[rev-vdW-DF2 on r2SCAN+rVV10 geometries] one F atom on free-standing monolayer h-BN, six-atom hole of one ring, at the transition state for passing through (remark: the top is no saddle, but the path's highest minimum): total magnetic moment = 1 μ_B
[RPBE-D3(0) on r2SCAN+rVV10 geometries] graphene (free-standing) with a divacancy whose 4 rim atoms are N instead of C, plus one H atom, where it lands: total magnetic moment = 0.92 μ_B
[HSE06] (V_O + F) near the interface of amorphous SiO2 with overlying orthorhombic Hf0.5Zr0.5O2(100), 1.8 Å into the orthorhombic Hf0.5Zr0.5O2 from interface 1 (remark: one site in one model): net spin magnetic moment in charge state +1 = 0.00 μ_B, shortest bond length of the F atom, to Hf, charge state +1 = 2.119 angstrom, IAO-based partial atomic charge on F at total charge +1 = -0.50 e
[HSE06] P on Si's site with added H near the interface of nitrided SiO2 on 4H-SiC(11-20), 2.2 Å into the 4H-SiC from interface 1 (remark: one site in one model; its depth differs with its charge): net spin magnetic moment in charge state +1 = 1 μ_B, Hirshfeld spin moment of the P atom carrying the most spin, charge state +1 = 0.41 μ_B
[HSE06] Al vacancy near the interface of a Si3N4 layer on the polar faces of Al0.25Ga0.75N, 3.9 Å into the Al0.25Ga0.75N from interface 2, the N face, (000-1), of Al0.25Ga0.75N against Si3N4, at a site bonded to 4 N (remark: one site in one model; the defect moves or rebonds away from this site): net spin magnetic moment in charge state +2 = 1 μ_B, closest N–N distance across the vacancy at charge +2 = 1.42 angstrom, Hirshfeld spin moment of the N atom carrying the most spin, charge state +2 = 0.59 μ_B
[HSE06] N_O near the SiO2/Al0.25Ga0.75N polar-face interfaces, 2.1 Å into the amorphous SiO2 from interface 2, the N face, (000-1), of Al0.25Ga0.75N against SiO2, at a site bonded to 1 Ga + 1 Si (remark: one site in one model): net spin magnetic moment in charge state -1 = 0.00 μ_B, shortest bond length of the N atom, to Si, charge state -1 = 1.671 angstrom, IAO-based partial atomic charge on N at total charge -1 = -1.07 e
[HSE06] Au on Si's site with added H near the interface of SiO2 on Si0.75Ge0.25(001) strained to Si, 3.6 Å into the Si0.75Ge0.25 from interface 1 (remark: one site in one model): net spin magnetic moment in charge state -1 = 1 μ_B, Hirshfeld spin moment of the Ge atom carrying the most spin, charge state -1 = 0.20 μ_B
[HSE06] hafnium on the gallium site near the interface of a-HfO2 on a-InGaZnO4, 6.1 Å into the amorphous InGaZnO4 from interface 1, at a site bonded to 4 O (remark: one site in one model): net spin magnetic moment in charge state +1 = 0.00 μ_B, shortest bond length of the Hf atom, to O, charge state +1 = 2.000 angstrom, IAO-based partial atomic charge on Hf at total charge +1 = 1.62 e
[HSE06] interstitial O near the interface of SiO2 on the polar faces of GaN, 3.0 Å into the GaN from interface 1, the Ga face, (0001), of GaN against SiO2, bonded to 4 Ga at charge +2, bonded to 3 Ga + 1 N at charge 0 (remark: one site in one model; the defect moves or rebonds away from this site): net spin magnetic moment in charge state +2 = 2 μ_B, shortest bond length of the O atom, to Ga, charge state +2 = 1.967 angstrom, IAO-based partial atomic charge on O at total charge +2 = -0.70 e, Hirshfeld spin moment of the N atom carrying the most spin, charge state +2 = 0.77 μ_B
[r2SCAN+rVV10] isolated Br atom on unsupported graphene containing an SW(55-77) defect, at the transition state for passing through (remark: bonds of the sheet break open): total magnetic moment = 1 μ_B
[HSE06] oxygen vacancy with incorporated sulfur near the interface between amorphous SiO2 and the amorphous InGaZnO4 beneath it, 0.3 Å into the amorphous SiO2 from interface 1 (remark: one site in one model; the passivant doesn't stay bonded at the defect; its depth differs with its charge): net spin magnetic moment in charge state +6 = 0.00 μ_B, shortest bond length of the S atom, to O, charge state +6 = 1.497 angstrom, IAO-based partial atomic charge on S at total charge +6 = 1.71 e
[HSE06] regular As-As bond + S, near the Al2O3/In0.5Ga0.5As(001) interface, As-terminated, 1.2 Å into the In0.5Ga0.5As from interface 1, the upper As-terminated (001) face of In0.5Ga0.5As against Al2O3 (remark: one site in one model; the passivant doesn't stay bonded at the defect): net spin magnetic moment in charge state +2 = 0.00 μ_B, shortest bond length of the S atom, to Al, charge state +2 = 2.318 angstrom, IAO-based partial atomic charge on S at total charge +2 = -0.36 e
[r2SCAN+rVV10] free-standing monolayer 1H-MoS2 with a hole of one ring (three Mo and three S columns), in a periodic sheet of 72 atoms: total magnetic moment = 0.00 μ_B, radius of the widest straight channel through the sheet (to the nuclei) = 3.45 Å, largest displacement of an atom as the defect relaxes = 0.22 Å
[HSE06] H_i near the HfO2/InAs(001) interface with In termination, 0.8 Å into the amorphous HfO2 from interface 1, the upper cation-terminated (001) face of InAs against HfO2, bonded to 1 O at charge +1, bonded to 1 Hf + 1 In at charge -1 (remark: one site in one model): net spin magnetic moment in charge state +1 = 0.00 μ_B, shortest bond length of the H atom, to O, charge state +1 = 0.963 angstrom, IAO-based partial atomic charge on H at total charge +1 = 0.39 e
[r2SCAN+rVV10] one He atom on free-standing monolayer 1H-WS2 with a vacancy of one W and three of its S neighbours (cut from the upper face), in its physisorption well on the way out below (remark: the defect has reconstructed, with an atom moved to another site): total magnetic moment = 0.00 μ_B
[HSE06] an O vacancy with added 2 H near the interface of amorphous HfO2 on amorphous SiO2, 1.5 Å into the amorphous SiO2 from interface 1 (remark: one site in one model): net spin magnetic moment in charge state +2 = 0.00 μ_B